DFT results

Se migration by the vacancy mechanism in 3R-NbSe2 (R3m) (path: the easiest) was studied in r2SCAN+rVV10 on a learned potential's paths, where its migration energy barrier equals 1.05 eV.

Within HSE06, vanadium interstitial migration in Si (q = +2, unpaired electrons: 3) is found to have an energy barrier for migration in three dimensions of 1.55 eV.

Within r2SCAN, Be migration by the interstitial mechanism in ZnO (wurtzite, charge +2) (remark: this method missed its lab check) is found to have a ΔEm for migration in the (0 0 1) plane of 0.73 eV.

Within HSE06, In interstitial migration in fluorite-type CaF2 (q = +3) (remark: r2SCAN's barrier changed by -0.52 eV from the smaller supercell to the larger, so it may not be converged in the cell's size; In r2SCAN a form with the displaced host atom further from the guest, or the host further rearranged, lies up to 0.4 eV below the lowest compact form; The lowest form's or the saddle's largest moves, in the smaller cell and then in HSE06, add up to over 0.8 Å, so HSE06's value is less sure) is found to have a 3D migration energy barrier Em of 2.17 eV.

Mo interstitial migration in rutile GeO2 (q = +2, unpaired electrons: 2) was studied in HSE06, where its migration barrier Em in the [0 0 1] direction equals 1.95 eV.

Within HSE06 on a learned potential's paths, Eu interstitial migration in Eu4OBr6 (P63mc, No. 186) (ion charge: 2, path: the easiest) is found to have a migration energy barrier of 1.92 eV.

C interstitial migration in anatase TiO2 (q = +4) was studied in CCSD(T) embedded in RPA+ (remark: this method missed its lab check), where its energy barrier for migration in three dimensions equals 1.36 eV.

Within HSE06, Mn interstitial migration in θ-Al2O3 (q = 0, unpaired electrons: 3) is found to have a migration barrier Em in the [0 1 0] direction of 0.02 eV.

Zn interstitial migration in zinc-blende BN (q = 0) was studied in CCSD(T) embedded in RPA+ (remark: At the highest saddle the closed shell isn't the lowest electronic state; A doubles amplitude reaches 0.17, so one determinant may be a poor start; this method missed its lab check), where its energy barrier for migration in three dimensions equals 4.34 eV.

Within HSE06, O interstitial migration in ordered zinc-blende GaInAs2 (q = 0) is found to have a ΔEm for migration in the (0 0 1) plane of 1.67 eV.

Within r2SCAN, Pd migration by the interstitial mechanism in HfSiO4 (I41/amd) (zircon-type, charge 0) is found to have a migration barrier Em in the [0 0 1] direction of 0.10 eV and an upper limit of the migration energy for three-dimensional diffusion of 2.39 eV.

Within r2SCAN+U on a learned potential's paths, O interstitial migration in monoclinic perovskite VLaO3 (ion charge: -2, path: the easiest) is found to have a migration energy barrier of 0.60 eV.

Within CCSD(T) embedded in RPA+, Ga interstitial migration in bixbyite In2O3 (q = +3) (remark: this method missed its lab check) is found to have an energy barrier for migration in three dimensions of 1.14 eV.

Migration of the O_N–V_N pair in AlN (q = +2) was studied in r2SCAN (remark: The guest and the vacancy have formal charges of one sign, so they may repel, and be kept together only by the definition; this method missed its lab check), where its ΔEm for migration in the (0 0 1) plane equals 4.55 eV.

Cl migration by the interstitial mechanism in Y2O3 (Ia-3) (bixbyite, charge -1) was studied in HSE06, where its 3D migration energy barrier Em equals 1.94 eV.

Fe migration by the interstitial mechanism in Si3N4 (P63/m) (β-phase, charge 0, unpaired electrons: 2) was studied in r2SCAN, where its migration barrier Em in the [0 0 1] direction equals 0.37 eV.

Cr interstitial migration in 4H-SiC (q = 0) was studied in HSE06 (remark: At the highest saddle the closed shell isn't the lowest electronic state; If the spin changes on the way, to 2 unpaired electrons, the barrier in r2SCAN in the smaller cell could be as low as 3.01 eV; If the spin changes on the way, to 4 unpaired electrons, the barrier in r2SCAN could be as low as 2.60 eV; If the spin changes on the way, to 4 unpaired electrons, the barrier in HSE06 could be as low as 2.50 eV), where its ΔEm for migration in the (0 0 1) plane equals 3.50 eV.

Within RPA+ on r2SCAN's orbitals, He interstitial migration in zinc-blende ZnS (q = 0) (remark: this method missed its lab check) is found to have an energy barrier for migration in three dimensions of 0.71 eV.

Li migration by the interstitial mechanism in YOF (rhombohedral, charge +1) was studied in r2SCAN (remark: The lowest form's or the saddle's largest moves, in the smaller cell and then in HSE06, add up to over 0.8 Å, so HSE06's value is less sure; this method missed its lab check), where its ΔEm for migration in the (0 0 1) plane equals 1.99 eV.

Within RPA+ on HSE06's orbitals, La interstitial migration in monoclinic HfO2 (q = +3) (remark: In r2SCAN a form with the displaced host atom further from the guest, or the host further rearranged, lies up to 0.1 eV below the lowest compact form; this method missed its lab check) is found to have an activation energy for migration along [1 1 0] of 2.09 eV.

La vacancy migration in LaSi3N5 (P212121, No. 19) (ion charge: 3, path: the easiest) was studied in r2SCAN on a learned potential's paths, where its migration energy barrier equals 3.28 eV.

Within HSE06, migration of the Ta_Sn–V_Sn pair in rutile SnO2 (q = -3) is found to have a migration barrier Em in the [0 0 1] direction of 3.75 eV and a highest solute-jump saddle-point energy Esp of 3.35 eV.

O migration by the vacancy mechanism in TaC (Fm-3m) (rock-salt, on C's site, paired with a vacancy of C) was studied in r2SCAN, where its 3D migration energy barrier Em equals 3.13 eV and its highest solute-jump saddle-point energy Esp equals 1.65 eV.

H interstitial migration in α-quartz SiO2 (q = -1) was studied in RPA+ on HSE06's orbitals (remark: this method missed its lab check), where its activation energy for migration along [0 0 1] equals 0.33 eV.

Mn interstitial migration in zircon-type ZrSiO4 (q = +3, unpaired electrons: 4) was studied in HSE06, where its migration barrier Em in the [0 0 1] direction equals 0.74 eV.

Within RPA+ on r2SCAN's orbitals, B interstitial migration in β-Ga2O3 (q = +3) (remark: this method missed its lab check) is found to have an activation energy for migration along [0 1 0] of 1.18 eV.

Within r2SCAN, Fe interstitial migration in AlAs (q = +1, unpaired electrons: 3) is found to have a 3D migration energy barrier Em of 0.59 eV.

Within HSE06, Br interstitial migration in ZnTe (q = +1) (remark: The final single points moved r2SCAN's barrier by -0.15 eV, so it depends on the k-points, or on which electronic state a run finds) is found to have a 3D migration energy barrier Em of 0.55 eV.

Within r2SCAN, Br interstitial migration in ordered crystalline ZnGaInO4 (q = -1) (remark: r2SCAN's barrier changed by -0.40 eV from the smaller supercell to the larger, so it may not be converged in the cell's size; In r2SCAN another form that isn't compact lies up to 0.2 eV below the one that the barrier counts from) is found to have a migration barrier Em in the [0 1 0] direction of 1.12 eV, a (0 0 1) in-plane migration barrier (upper bound) of 1.33 eV and an upper limit of the migration energy for three-dimensional diffusion of 3.47 eV.

Ba vacancy migration in double perovskite MoNiBa2O6 (ion charge: 2, path: the easiest) was studied in HSE06 on a learned potential's paths, where its migration energy barrier equals 3.96 eV.

Within RPA+ on HSE06's orbitals, Al interstitial migration in orthorhombic Si2N2O (q = +3) (remark: this method missed its lab check) is found to have an activation energy for migration along [0 0 1] of 0.80 eV.

Within r2SCAN+U on a learned potential's paths, Sr vacancy migration in AlFe2YSr2O7 (Ima2, No. 46) (ion charge: 2, path: the easiest) is found to have a migration energy barrier of 0.79 eV.